Simulation summary

Crystal; Space group; Case; Theory; Remark; Result; lab value
hexagonal perovskite RbNiCl3; -; -; PBE; -; "calculated max. energy gap near EF 1.286 eV; calculated energy gap between occupied and unoccupied states 1.286 eV"; -
ordered CdS0.5Te0.5; R3m; neutral antisite Te on the S sublattice (TeS), cell size N_atoms = 28; PBEsol; -; "avg. 1NN radial relaxation around the defect (+ outward, − inward) 0.218 Å; largest displacement of a host atom 0.242 Å"; -
Ta2WMo2; Fmmm; (010)-oriented surface, 9.1 Å slab; r2SCAN; -; surface energy γ 2.8 J/m^2; -
Ga3Al2InSb6; Cm; -; rev-vdW-DF2; -; calculated energy band gap 0.0 eV; -
CuSnO2; P4mm; isolated sheet, layer number N = 1; PBE+D3; -; cleavage energy Ecl 0.4 J/m^2; -
CoNiCu; I4mm; -; PBE; -; cell volume per atom 11 Å3/atom; -
CuAl5; P-3m1; neutral Cu vacancy (VCu), cell size N_atoms = 48; PBEsol; -; "avg. 1NN radial relaxation around the defect (+ outward, − inward) -0.036 Å; largest displacement of a host atom 0.080 Å"; -
Bi3SbTe6; P1; P incorporated on the Te sublattice (PTe) (site 1 of 6), on 1 of 18 sublattice sites; LDA; doubtful: it includes the strain energy of another functional's geometry; energy of substitution 1.2 eV; -
GeCrTe3; R-3; isolated sheet, 2-layer stack; HSE06; -; IP 5.2 eV; -
β-HgS; F-43m; (110) surface, 14.6 Å film; PBEsol; -; IP 5.5 eV; HgS (phase not stated): ionisation energy 5.9 eV (photoelectric threshold)
GaSe; -; neutral Se vacancy (VSe) in a sheet, supercell of 36 atoms at an in-plane biaxial strain of -0.8%; HSE06@PBE; -; "calculated max. energy gap near EF 1.419 eV; calculated energy gap between occupied and unoccupied states 1.419 eV"; -
NaPdPSe4; Fmmm; neutral antisite P on the Pd sublattice (PPd), 28-atom supercell, referenced to the pure elements; SevenNet-l3i5+D3(BJ) (machine-learned potential); -; formation energy E_f 1.1 eV; -